Computed values

At the r²SCAN+rVV10 level, Mn at the Be position in wurtzite-derived beryllium silicon nitride (1-in-8 replacement) shows a cell spin magnetic moment of 5 μ_B and a maximum spin magnetic moment on a single atom of 3.958 μ_B.
At the PBEsol level, Sn substituting for V (10-fold site) in SrV3O7 (space group Pmmn) (1 in 12) shows a cell spin magnetic moment of 11 μ_B and a maximum spin magnetic moment on a single atom of 0.735 μ_B.
At the r²SCAN level, Br substituting for Se (site 1 of 2) in Li2BaSiSSe3 (space group Cm) (1 in 12) shows a cell spin magnetic moment of 1 μ_B and a maximum spin magnetic moment on a single atom of 0.273 μ_B.
According to PBEsol, a neutral vacant Na site in NaAgF6 (space group R-3, no. 148) (32-atom supercell) has a cell spin magnetic moment of 1 μ_B and a maximum spin magnetic moment on a single atom of 0.075 μ_B.
According to PBEsol, Hf at the La position in LaY3O6 (space group R3, no. 146) (1-in-4 replacement) has a cell spin magnetic moment of 0.926 μ_B and a maximum spin magnetic moment on a single atom of 0.098 μ_B.
At the r²SCAN+rVV10 level, a neutral vacant Cl site in Ba3InSe4Cl (space group I4/mcm, no. 140) (36-atom supercell) (remark: doubtful) shows a cell spin magnetic moment of 1 μ_B.
According to r²SCAN, Bi at the Ti position in TiC2O6 (space group P21/c, no. 14) (1-in-4 replacement) has a cell spin magnetic moment of 1 μ_B and a maximum spin magnetic moment on a single atom of 0.104 μ_B.
At the r²SCAN+D3(BJ) level, a neutral vacant S site (site 3 of 3) in Hf2Zr2S3Se5 (space group P1, no. 1) (24-atom supercell) (remark: doubtful: the moment doesn't fit the electron count, so bands are partly filled on this k-mesh) shows a cell spin magnetic moment of 1.701 μ_B and a maximum spin magnetic moment on a single atom of 0.336 μ_B.
According to LDA, Cu at the Si position in sinoite (disilicon dinitride oxide) (1-in-16 replacement) has a cell spin magnetic moment of 2.999 μ_B and a maximum spin magnetic moment on a single atom of 0.875 μ_B.
At the v2-sregTM level, N at the O position (site 2 of 3) in barium tungstate (space group P21/m, no. 11) (1-in-16 replacement) shows a cell spin magnetic moment of 1.01 μ_B and a maximum spin magnetic moment on a single atom of 0.453 μ_B.
At the MS1 level, Ir at the Ga position in cubic gallium arsenide (1-in-16 replacement) (remark: doubtful: the moment doesn't fit the electron count, so bands are partly filled on this k-mesh) shows a cell spin magnetic moment of 0.676 μ_B and a maximum spin magnetic moment on a single atom of 0.242 μ_B.
According to vdW-DF-cx, a neutral vacant In site (next to 4 P) in In4NP3 (space group Amm2, no. 38) (32-atom supercell) (remark: doubtful: the moment doesn't fit the electron count, so bands are partly filled on this k-mesh) has a cell spin magnetic moment of 0.529 μ_B and a maximum spin magnetic moment on a single atom of 0.162 μ_B.